[ωB97X-D3(BJ)] gaseous RuI(CO)3⁻, singlet, anion of: tricarbonyliodoruthenium: zero point energy (ZPE) = 0.695 eV, lowest harmonic frequency = 45 cm^-1, highest normal-mode frequency (harmonic) = 2104 cm^-1
[PBE0-D3(BJ)] gaseous S(NEt2)2: electric dipole moment = 1.81 D, E_HOMO = -6.28 eV, calculated E_gap (HOMO-LUMO) = 6.06 eV, ZPE = 734.2 kJ/mol, molar entropy under standard conditions of pressure, 298 K = 506 J/(mol K), calculated harmonic wavenumber of the strongest IR absorption band = 3132 cm^-1
[transition-state theory on HSE06-D3(BJ)//r2SCAN+rVV10] otherwise adsorbate-free Si(001)-(2×1), reaction SiH2* → SiH* + H* (decomposition of an adsorbed fragment; the group's H moves to a surface Si atom that is two bonds from its site) bridging the two atoms of one dimer (Si and Si), surface supercell of 2.36 nm² (remark: r2SCAN+rVV10 missed its lab check on barriers; the path was followed in a higher electronic state): log10(k/s⁻¹) at 400 °C = 4.4, log10(k/s⁻¹) at 600 °C = 6.4, log10(k/s⁻¹) at 800 °C = 7.7, log10(k/s⁻¹) at 1000 °C = 8.5
[r2SCAN meta-GGA] F_O in low-density a-InGaZnO₄ (5.24 g/cm³), O position with first-shell Ga at 1.80, 1.87 Å and Zn at 1.95 Å in the undefected host, E_F at the CB minimum, (1/2)F₂ and (1/2)O₂ as energy references (remark: a learned potential made the glass; not checked against measurements; one site in one model): E^f (q = +1) = -0.90 eV